B₃P₂Sb (P3m1), +1% biaxial strain in the (0001) plane; PBE0; calculated energy gap: 1.71 eV